Relaxed structures from a DFT study of the gas-phase ligand exchange SiCl2(CH3)2 + Al(CH3)3 → SiCl(CH3)3 + Al(CH3)2Cl

They can include metastable forms and fragments. Learned potentials proposed many of the starting structures.

The reactants' complex (1 Al, 5 C, 2 Cl, 15 H and 1 Si atoms, singlet), relaxed in ωB97X-D3(BJ):
24
pbc="F F F"
C 0.507 1.391 1.996
H 1.205 1.324 1.148
H 1.08 1.598 2.914
H -0.184 2.226 1.815
Si -0.417 -0.189 2.199
C 0.601 -1.711 2.403
H 1.222 -1.624 3.309
H 1.258 -1.848 1.532
H -0.044 -2.596 2.505
Cl -1.649 -0.46 0.527
Cl -1.72 -0.023 3.771
Al -0.264 0.107 -1.618
C -0.344 2.068 -1.524
H -0.161 2.492 -2.528
H -1.343 2.424 -1.216
H 0.397 2.525 -0.847
C 1.412 -0.816 -1.149
H 1.253 -1.883 -0.917
H 1.978 -0.365 -0.317
H 2.085 -0.788 -2.026
C -1.525 -0.821 -2.8
H -2.539 -0.388 -2.756
H -1.195 -0.747 -3.852
H -1.611 -1.896 -2.568
